DFT results

Crystal  Space group  System  Functional  Remark  Mean electron mass [m_e]
Ge3Cl8  F-43c, cubic  at p = 6 GPa  HSE06+D3(BJ)  -  1.46
Sr2PbH8  C2/m, monoclinic  -  OFR2  -  0.68
CuBS2  P21, monoclinic  uniaxial strain ∥ [001]: +1.5%, transverse dimensions constant  v2-sregTM  doubtful  1.04
C16H4Br4N4  P-1  -  r2SCAN+D4  doubtful  2.75
C6H14Se5  C2, monoclinic  at p = 3 GPa  HLE16  -  1.27
H4MnAs3NS6  R3  +1.5% biaxial strain in the (0001) plane  DFT (PBEsol)  doubtful  0.93
ordered WS1.5Se0.5  Cm, monoclinic  +1.2% equibiaxial strain in (100)  rev-vdW-DF2  -  0.55
chalcopyrite AgGaS2  I-42d  +1.6% biaxial strain in the (100) plane, other dimensions held  DFT (r2SCAN)  -  0.17
Sn2CdO3  Pmn21  -  r2SCAN+D3(BJ)  -  0.36
Cd4Zn4Se7Te  Pmm2, orthorhombic  -  DFT (r2SCAN)  -  0.11
selenium monosulfide  P1, triclinic  at p = 3 GPa  rev-vdW-DF2  doubtful: it relaxed to a cell whose proportions differ from the given one's by over 8%  0.16
CsKTeSe  P3m1, trigonal  -  DFT (PBEsol)  -  0.29
SnTeS4  P2/m, monoclinic  +3% shear deformation between [100] and [010]  GLLB-SC  -  0.50
C2H4N2Te2  P21/c, monoclinic  -  HSE06+D3  -  1.04
LiSr2AuO4  P4/mmm, tetragonal  +1% equibiaxial strain in (001)  DFT (PBEsol)  -  1.02
Cd2Zn4S5Te  P3, trigonal  -1.5% equibiaxial strain in (0001)  DFT (PBEsol)  -  0.14